RPBE//r2SCAN+rVV10 run on clean α-Al₂O₃(0001) surface, reaction Al(acac)2* + Hacac(g) → Al(acac)3* + H* (on O) at a top Al atom (originally bonded to 3 O), 1.37 nm² surface cell (remark: not checked against measurements; a state may be metastable; crowded by its periodic images) finished: reaction energy for uptake of the ligand = -0.03 eV
ωB97M-V//r2SCAN+rVV10 run on five-coordinate site of α-AlF₃(01-12), reaction Al* + F* + HCl(g) → AlCl* + HF(g) at a top Al atom (originally bonded to 5 F), 1.92 nm² surface cell (remark: not checked against measurements; a state may be metastable) finished: reaction energy for uptake of the ligand = 0.96 eV